In2CaTe4 (Cccm); r2SCAN+rVV10 shifted to the HSE06 gap; long-wavelength limit of the optical refractive index n_∞ 2.99; optical dielectric constant 8.94; index of refraction n for 589 nm light 3.65; long-wavelength refractive-index anisotropy 0.381; birefringence at 589 nm 0.580; direct absorption edge (α = 1 μm⁻¹) 2.15 eV
Ga5Cu2Ti5 (C2/m); DFT (r2SCAN); resistivity × MFP, worst axis 47.8 ×10⁻¹⁶ Ω m²
Ti4K4OI12 (Cm); r2SCAN+U+rVV10; Pugh ratio (K/G) 3.19; longitudinal sound velocity v_L 2.40 km s⁻¹; transverse sound velocity 1.13 km s⁻¹; average sound velocity 1.27 km s⁻¹; T_Debye 114 K; minimum lattice thermal conductivity 0.24 W/(m K)
VTa2TiC4 (P2/m); DFT (r2SCAN); Ti 3d orbital occupancy per atom 2.7; centre of gravity of the occupied Ti 3d states with respect to the Fermi energy -3.95 eV; Ta 5d orbital occupancy per atom 3.7; V 3d orbital occupancy per atom 3.7; centre of gravity of the occupied V 3d states with respect to the Fermi energy -3.22 eV; C 2p orbital occupancy per atom 3.4
Ga3CoLi3O8 (R-3m); r2SCAN+U shifted to the HSE06 gap; n_⊥c (λ = 589 nm) 2.17; n_c(589 nm) 1.98
Pt2Ga2Bi (I4/mmm); DFT (r2SCAN); optical reflectivity R at 450 nm 57 %; optical reflectivity R at 550 nm 61 %; optical reflectivity R at 633 nm 67 %; optical reflectivity R at 650 nm 68 %
Mo3Rh2Ir3 (Immm); DFT (r2SCAN); Mo 4d orbital occupancy per atom 5.1; centre of gravity of the occupied Mo 4d states with respect to the Fermi energy -3.16 eV; Rh 4d orbital occupancy per atom 8.2; centre of gravity of the occupied Rh 4d states with respect to the Fermi energy -3.19 eV; Ir 5d orbital occupancy per atom 7.8; centre of gravity of the occupied Ir 5d states with respect to the Fermi energy -3.62 eV
C11H15N5O2 (P-1); r2SCAN+SOC; VB spin splitting 0.00 meV; linear spin-splitting coefficient for holes 0.00 eV Å; SOC-induced conduction-band spin splitting 0.00 meV; k-linear conduction-band spin-splitting coefficient 0.00 eV Å